Calculated properties

We ran PBEsol on In3RhIr2TiZr2 (Amm2, No. 38) and found that its energy of mixing ΔE_mix (reference states: Zr3Ir2RhIn3 and Ti3Ir2RhIn3, both in space group P-62m) is 12.89 meV/atom.